Calculated properties

| formula | space group | system | method | result |
|---|---|---|---|---|
| Ti2Nb3Sn2 | C2/m, no. 12 | - | r²SCAN | unscreened plasma energy of free electrons 2.61 eV; least unscreened plasma energy over polarisations 2.24 eV; lowest plasmon 18.42 eV; sunlight absorbed by an opaque piece 43 %; daylight through a 10 nm film 20 %; width of hyperbolic range 0.00 eV |
| MnFeTe4 | C2/m | - | r²SCAN+rVV10 | magnetisation 0.25 T; spin polarisation at Fermi level 31 % |
| K5BiO5 | C2, no. 5 | - | r²SCAN | field gradient Vzz (Bi) 10.8 ×10²¹ V/m²; field gradient's asymmetry (Bi) 0.74; quadrupole coupling size (Bi) 110 MHz; highest NQR line (Bi) 17.5 MHz |
| SmDyNBrCl2 | C2/m, no. 12 | - | r²SCAN+rVV10 | distance to the next valence band 0.49 eV |
| MoPO4 | Cmcm, no. 63 | - | r²SCAN+U | elastic constant (C11) 290 GPa; elastic constant (C12) 85.5 GPa; elastic constant (C13) 134 GPa; elastic constant (C22) 130 GPa; elastic constant (C23) 68.4 GPa; elastic constant (C33) 160 GPa |
| Y3NbAl8 | R3m, no. 160 | - | r²SCAN | electrons per atom (filled shells, Y 4d) 2.3; band centre from the Fermi level (filled shells, Y 4d) -2.00 eV; electrons per atom (filled shells, Nb 4d) 4.3; band centre from the Fermi level (filled shells, Nb 4d) -1.53 eV; electrons per atom (filled shells, Al 3p) 2.2; band centre from the Fermi level (filled shells, Al 3p) -3.40 eV |
| Sc5Ru4Rh | P4/mmm, no. 123 | - | r²SCAN | states at the Fermi level 0.59 per eV per atom |
| Zr6CoSe2 | P-62m, no. 189 | - | r²SCAN | states at the Fermi level 0.54 per eV per atom |
| HoPtBi | F-43m, no. 216 | - | r²SCAN | interband ε2 (3 eV) 15; interband ε2 (5 eV) 11 |
| C14H11EuN2O11 | P-1, no. 2 | - | r²SCAN+rVV10 | volume 9.7 Å³ per atom |
| Sr7Sn3N2 | Cmmm, no. 65 | - | r²SCAN | states at the Fermi level 0.13 per eV per atom |
| CuP4N7 | Pmn21, no. 31 | - | r²SCAN | hole mass (along b) 1.0 m_e; hole mass (along a) 22 m_e |
| LiHfNiGa | F-43m, no. 216 | - | r²SCAN | electrons per atom (filled shells, Ga 4p) 2.9; band centre from the valence band top (filled shells, Ga 4p) -2.28 eV |
| Ca3HgBr8 | R-3m | - | r²SCAN+rVV10 | electron density of states mass 0.42 m_e; effective density of conduction states at 300 K 6.9e+18 per cm³; distance to the next conduction band 2.76 eV; hole mass 2.0 m_e; hole density of states mass 7.0 m_e; effective density of valence states at 300 K 4.7e+20 per cm³ |
| LiTl2IrCl6 | P-3m1, no. 164 | - | r²SCAN+rVV10 | volume 23.8 Å³ per atom |
| La2Ag3Zn4Ga | P-4m2, no. 115 | - | r²SCAN | resistivity times mean free path along worst axis 35.6 ×10⁻¹⁶ Ω m² |
| Pd12In3Al | P4/mmm | - | r²SCAN | permittivity at 633 nm (ε1) -9.9; permittivity at 633 nm (ε2) 32 |
| Ni2RhPtSi2 | P4mm, no. 99 | - | r²SCAN | electrons per atom (filled shells, Si 3p) 2.9; band centre from the Fermi level (filled shells, Si 3p) -4.83 eV |
| CrTaO4 | P21/c | - | r²SCAN+U | Neel temperature 35 K; mean field temperature 47 K; Curie Weiss temperature 22 K; magnon bandwidth 14 meV; fastest magnon speed 1.7 km/s |
| CaNiSiN | P4/nmm | - | r²SCAN | states at the Fermi level per eV per atom of its element (Ca 3d) 0.11; states at the Fermi level per eV per atom of its element (Ni 3d) 0.26; states at the Fermi level per eV per atom of its element (Si 3p) 0.26; states at the Fermi level per eV per atom of its element (N 2p) 0.16 |
| NiCrO(PO4) | C2/c | - | r²SCAN+U | magnetic moment 0.12 μB per atom |
| Ag6Ga3Al2 | R-3m, no. 166 | - | r²SCAN | volume 16.8 Å³ per atom |
| Rb2U3O8(TeO3)2 | P-1 | - | r²SCAN shifted to the HSE06 gap + spin-orbit coupling | refractive index at long wavelengths 1.86; electronic permittivity 3.48; refractive index at 589 nm 1.91; birefringence at long wavelengths 0.103; birefringence at 589 nm 0.115; Abbe number 26 |
| ZrAsO4 | Cm, no. 8 | - | r²SCAN | bulk over shear modulus 1.72; longitudinal sound speed 5.42 km/s; transverse sound speed 3.11 km/s; mean sound speed 3.45 km/s; Debye temperature 418 K; minimum lattice thermal conductivity 1.1 W/(m K) |
| Rh2In2Sn | P4/mbm, no. 127 | - | r²SCAN | field gradient Vzz (Sn) 27.5 ×10²¹ V/m²; field gradient's asymmetry (Sn) 0.00 |
| Ac2AgAu3 | Pmm2 | - | r²SCAN | interband ε2 (0.5 eV) 49; interband ε2 (0.75 eV) 46; interband ε2 (1 eV) 36; interband ε2 (1.25 eV) 31; interband ε2 (1.5 eV) 26; interband ε2 (2 eV) 8.9 |
| MgHfIrPd | F-43m, no. 216 | 193Ir Mössbauer parameters | r²SCAN | isomer shift against Ir metal (Ir) 1.51 mm/s; quadrupole splitting (Ir) 0.00 mm/s |
| ScZr3Co8 | R3m, no. 160 | - | r²SCAN | shear modulus 74.8 GPa; Young's modulus 194 GPa; Poisson ratio 0.30; density 7.90 g/cm³; hydrostatic bulk modulus 159 GPa; universal anisotropy index 0.41 |
| Y2Ni3Ga6 | P-62m, no. 189 | - | r²SCAN | wavelength (dip in reflectance) 510 nm; reflectance (dip in reflectance) 39 % |
| V5Zn2C3 | R-3m, no. 166 | - | r²SCAN | resistivity times mean free path along worst axis 39.5 ×10⁻¹⁶ Ω m² |
| Y6Au5Ga | Immm, no. 71 | - | r²SCAN | electrons per atom (filled shells, Y 4d) 2.1; band centre from the Fermi level (filled shells, Y 4d) -2.61 eV; electrons per atom (filled shells, Au 5d) 9.6; band centre from the Fermi level (filled shells, Au 5d) -5.06 eV; electrons per atom (filled shells, Ga 4s) 1.3; band centre from the Fermi level (filled shells, Ga 4s) -6.33 eV |
| MgRhAgIn | F-43m, no. 216 | - | r²SCAN | states at the Fermi level 0.42 per eV per atom |